Calculated properties

| Formula | Case | Functional | Remark | log10 reaction rate (s⁻¹ per free site, from gas, 1 Torr, 25 °C) | log10 reaction rate (s⁻¹ per free site, from gas, 1 Torr, 250 °C) | log10 reaction rate (s⁻¹ per free site, from gas, 1 Torr, 600 °C) | log₁₀ of the surface reaction rate constant k (s⁻¹) from the adsorbed state at 25 °C |
|---|---|---|---|---|---|---|---|
| H-terminated Si(100)-(2×1) (one H per dimer atom) | etch step (*Si)2(*SiH)SiH + HCl(g) → (*Si)2SiHCl + *SiH2 (HCl breaking the Si-Si dimer bond; doped with As; As in place of a subsurface Si, two bonds from the site), A_cell = 1.18 nm² | transition-state theory on rev-vdW-DF2//r²SCAN+rVV10 | r2SCAN+rVV10 missed its lab check on barriers; a state is metallic, and so sensitive to the k-mesh; for very heavy doping, and the dopant's effect is uncertain by about 0.1 eV | -10.8 | -4.4 | -0.9 | -4.0 |